Computed values

Formula	Case	Method	Remark	Result
H interstitial in amorphous In-Ga-Zn-O (In:Ga:Zn = 2:1:1)	structure 4, 171 atoms per cell, E$_F$ = E$_C$, μ = ½E(H$_2$)	HISS	a learned potential made the glass; not checked against measurements	formation energy of the energetically most favourable site, charge +1 -0.91 eV; defect formation energy at the lowest-energy site (q = -1, only the hydride counted for q = -1) 0.22 eV
interstitial H in amorphous InGaZnO4 of low density (5.53 g/cm³)	168-atom sample no. 6, Fermi level at the conduction band minimum, against ½H2	HSE06	a learned potential made the glass; not checked against measurements; includes a lasting rearrangement of the glass	E$_{form}$ at the most stable site (OH beside 2 trapped e⁻, q = -1) -0.23 eV
H interstitial in amorphous In-Ga-Zn-O (In:Ga:Zn = 10:1:1)	structure 1, 177 atoms per cell, E$_F$ = E$_C$, μ = ½E(H$_2$)	r2SCAN	a learned potential made the glass; not checked against measurements	formation energy of the energetically most favourable site, charge +1 -1.93 eV; defect formation energy at the lowest-energy site (q = -1, only the hydride counted for q = -1) 1.02 eV
vacant O site in amorphous In–Zn oxide (In:Zn = 1:1)	structure 4, 162 atoms per cell, E$_F$ = E$_C$, μ = ½E(O$_2$)	r2SCAN	a learned potential made the glass; not checked against measurements	formation energy of the energetically most favourable site, charge +2 1.30 eV; formation energy of the energetically most favourable site, charge 0 2.30 eV
interstitial H in amorphous In-Ga-Zn oxide (In:Ga:Zn = 5:1:6)	162-atom sample no. 6, Fermi level at the conduction band minimum, against ½H2	HSE06 (relaxed in HSE06)	a learned potential made the glass; not checked against measurements	formation energy of the energetically most favourable site, charge +1 -0.89 eV; defect formation energy at the lowest-energy site (q = -1, only the hydride counted for q = -1) 0.81 eV
H interstitial in amorphous In-Ga-Zn-O (In:Ga:Zn = 2:2:1)	structure 4, 168 atoms per cell, E$_F$ = E$_C$, μ = ½E(H$_2$)	HSE06 (relaxed in HSE06)	a learned potential made the glass; not checked against measurements; includes a lasting rearrangement of the glass	E$_{form}$ at the most stable site (OH beside 2 trapped e⁻, q = -1) -0.77 eV
H_i in a-In-Zn-O (In:Zn = 5:1)	structure 7, 174 atoms per cell, E$_F$ = E$_C$, μ = ½E(H$_2$)	HSE06	a learned potential made the glass; not checked against measurements; the trap may ionise in a larger cell	E$_{form}$ at the most stable site (OH beside 2 trapped e⁻, q = -1) 0.79 eV
vacant O site in amorphous In–Ga oxide (In:Ga = 3:1)	structure 6, 180 atoms per cell, E$_F$ = E$_C$, μ = ½E(O$_2$)	HSE06 (relaxed in HSE06)	a learned potential made the glass; not checked against measurements	formation energy of the energetically most favourable site, charge +2 1.50 eV; formation energy of the energetically most favourable site, charge 0 2.15 eV
interstitial H in amorphous In-Ga-Zn oxide (In:Ga:Zn = 1:4:1)	174-atom sample no. 1, Fermi level at the conduction band minimum, against ½H2	DD-PBE0	a learned potential made the glass; not checked against measurements	formation energy of the energetically most favourable site, charge +1 -0.18 eV; defect formation energy at the lowest-energy site (q = -1, only the hydride counted for q = -1) -0.57 eV
H_i in a-Ga-Zn-O (Ga:Zn = 2:1)	mean over samples, Fermi level at the conduction band minimum, against ½H$_2$	r2SCAN	a learned potential made the glass; not checked against measurements	formation energy of the energetically most favourable site, charge +1 -0.58 eV; defect formation energy at the lowest-energy site (q = -1, only the hydride counted for q = -1) 0.24 eV
H interstitial in amorphous In-Ga-Zn-O (In:Ga:Zn = 4:1:1)	structure 5, 174 atoms per cell, E$_F$ = E$_C$, μ = ½E(H$_2$)	HSE06	a learned potential made the glass; not checked against measurements; includes a lasting rearrangement of the glass	E$_{form}$ at the most stable site (OH beside 2 trapped e⁻, q = -1) 0.42 eV
H interstitial in amorphous In-Ga-Zn-O (In:Ga:Zn = 3:1:1)	structure 7, 168 atoms per cell, E$_F$ = E$_C$, μ = ½E(H$_2$)	HSE06	a learned potential made the glass; not checked against measurements	formation energy of the energetically most favourable site, charge +1 -1.46 eV; defect formation energy at the lowest-energy site (q = -1, only the hydride counted for q = -1) 0.88 eV; E$_{form}$ at the most stable site (OH beside 2 trapped e⁻, q = -1) 0.15 eV
H interstitial in amorphous In-Ga-Zn-O (In:Ga:Zn = 1:2:1)	structure 3, 171 atoms per cell, E$_F$ = E$_C$, μ = ½E(H$_2$)	r2SCAN	a learned potential made the glass; not checked against measurements	formation energy of the energetically most favourable site, charge +1 -1.02 eV; defect formation energy at the lowest-energy site (q = -1, only the hydride counted for q = -1) 0.84 eV
vacant O site in amorphous Ga–Zn oxide (Ga:Zn = 1:1)	structure 3, 162 atoms per cell, E$_F$ = E$_C$, μ = ½E(O$_2$)	HISS	a learned potential made the glass; not checked against measurements	formation energy of the energetically most favourable site, charge +2 4.13 eV; formation energy of the energetically most favourable site, charge 0 3.04 eV
H interstitial in amorphous In-Ga-Zn-O (In:Ga:Zn = 1:3:6)	structure 4, 154 atoms per cell, E$_F$ = E$_C$, μ = ½E(H$_2$)	HISS	a learned potential made the glass; not checked against measurements; includes a lasting rearrangement of the glass	E$_{form}$ at the most stable site (OH beside 2 trapped e⁻, q = -1) -1.53 eV
vacant O site in amorphous In–Ga oxide (In:Ga = 1:5)	structure 6, 180 atoms per cell, E$_F$ = E$_C$, μ = ½E(O$_2$)	HSE06 (relaxed in HSE06)	a learned potential made the glass; not checked against measurements	formation energy of the energetically most favourable site, charge 0 2.32 eV